Simulation summary

With r²SCAN with HSE06 band edges, we obtain for Se vacancy in ZnAlPSe (R3m) (remark: further charges may be stable) a charge-state transition level (0/2+) referenced to the VBM of 1.21 eV, a charge-state transition level (0/2+) under the CBM of 1.70 eV, an acceptor ionization energy (−/0) of 2.33 eV, a charge-state transition level (−/0) under the CBM of 0.58 eV, a charge-state transition level (2−/−) referenced to the VBM of 2.35 eV and a charge-state transition level (2−/−) under the CBM of 0.56 eV.
Calculations on Al$_{\mathrm{Sn}}$ in Ruddlesden-Popper strontium orthostannate (I4/mmm) with HSE06 (remark: further charges may be stable) yield an acceptor ionization energy (−/0) of 1.00 eV and a charge-state transition level (−/0) under the CBM of 3.51 eV.
Calculations on Sn$_{\mathrm{i}}$ in orthorhombic SrSnS$_{3}$ (Pnma) with HSE06 (remark: further charges may be stable) yield a charge-state transition level (2+/4+) referenced to the VBM of 0.43 eV and a charge-state transition level (2+/4+) under the CBM of 1.18 eV.
Calculations on N$_{\mathrm{S}}$ in monoclinic calcium thiocyanate (C2/c) with DD-RSH-CAM yield a charge-state transition level (0/+) referenced to the VBM of 1.38 eV, a donor ionization energy (0/+) of 4.55 eV, an acceptor ionization energy (−/0) of 2.33 eV and a charge-state transition level (−/0) under the CBM of 3.60 eV.
With HSE06, we obtain for V on In's site in In2O3 (Pbcn) (remark: further charges may be stable) a charge-state transition level (+/2+) referenced to the VBM of 1.50 eV and a charge-state transition level (+/2+) under the CBM of 0.97 eV.
Calculations on V$_{\mathrm{Ir}}$ in skutterudite iridium triphosphide with r²SCAN with HSE06 band edges (remark: further charges may be stable) yield an acceptor ionization energy (−/0) of 0.01 eV, a charge-state transition level (−/0) under the CBM of 0.71 eV, a charge-state transition level (2−/−) referenced to the VBM of 0.04 eV, a charge-state transition level (2−/−) under the CBM of 0.69 eV, a charge-state transition level (3−/2−) referenced to the VBM of 0.08 eV and a charge-state transition level (3−/2−) under the CBM of 0.64 eV.
Calculations on F$_{\mathrm{S}}$ in hexagonal La$_{3}$MgAlS$_{7}$ (P6$_{3}$) (on the 6c site with fractional coordinates (0.1, 0.58, 0.27)) with HSE06 yield a charge-state transition level (−/+) referenced to the VBM of 3.02 eV and a charge-state transition level (−/+) under the CBM of 0.35 eV.
With r²SCAN with HSE06 band edges, we obtain for V$_{\mathrm{Sr}}$ in orthorhombic strontium orthogermanate (Fddd) a charge-state transition level (2−/−) referenced to the VBM of 2.27 eV and a charge-state transition level (2−/−) under the CBM of 2.96 eV.
With HSE06, we obtain for Zn vacancy in CaZn2As2 (P-3m1) an acceptor ionization energy (−/0) of 0.01 eV, a charge-state transition level (−/0) under the CBM of 1.27 eV, a charge-state transition level (2−/−) referenced to the VBM of 0.06 eV and a charge-state transition level (2−/−) under the CBM of 1.22 eV.
With r²SCAN with HSE06 band edges, we obtain for N$_{\mathrm{O}}$ in orthorhombic scandium niobate (Pnc2) (on the 4c site with fractional coordinates (0.34, 0.74, 0.57)) (remark: further charges may be stable) a charge-state transition level (−/3+) referenced to the VBM of 1.85 eV and a charge-state transition level (−/3+) under the CBM of 3.07 eV.
Calculations on Al$_{\mathrm{Si}}$ in β-yttrium disilicate with r²SCAN with HSE06 band edges yield an acceptor ionization energy (−/0) of 1.29 eV and a charge-state transition level (−/0) under the CBM of 5.31 eV.
With r²SCAN with HSE06 band edges, we obtain for N$_{\mathrm{O}}$ in X2 phase yttrium orthosilicate (crystallographic site 8f, atomic coordinates (0.09, 0.5, 0.14)) a charge-state transition level (2+/3+) referenced to the VBM of 0.63 eV, a charge-state transition level (2+/3+) under the CBM of 5.88 eV, an acceptor ionization energy (−/0) of 2.62 eV and a charge-state transition level (−/0) under the CBM of 3.89 eV.